Computed values

Compound & Symmetry & System & Method & Remark & Result \\
\hline
4H-CSi & - & (C$_\text{Si}$–Mg$_\text{Si}$) defect complex, 4H polytype, charge 0, C1 but nearly Cs symmetry, local vibrational mode: the 4th highest of 4, mostly of atoms other than the defect's C, in a phonon gap & r2SCAN & its lab check passed, but had no case like this; the ground state's spin is unsure & harmonic isotope shift ν(¹³C) − ν(¹²C) for substitution of the defect C atom -1.2 cm^-1 \\
low quartz (O$_2$Si) & - & (B$_\text{Si}$–C$_\text{Si}$) defect complex, charge 0, C1 symmetry, local vibrational mode: the 4th highest of 6 & r2SCAN & its lab check passed, but had no case like this; may lie within the host's longitudinal optical band & harmonic isotope shift ν(¹³C) − ν(¹²C) for substitution of the defect C atom -21.4 cm^-1 \\
α-Al2O3 & R-3c & C on Al's site next to interstitial O, charge -1, C1 symmetry, local vibrational mode: the highest of 3, shared by the defect's O and C & r2SCAN & its lab check passed, but had no case like this & harmonic isotope shift ν(¹³C) − ν(¹²C) for substitution of the defect C atom -47.5 cm^-1; harmonic ¹⁶O → ¹⁸O isotope shift for the defect O atom -43.5 cm^-1 \\
diamond cubic Si & Fd-3m & O on Si's site, charge -1, C2v symmetry, local vibrational mode: the highest of 2, an asymmetric Si-O-Si stretch & r2SCAN & - & harmonic ¹⁶O → ¹⁸O isotope shift for the defect O atom -39.6 cm^-1 \\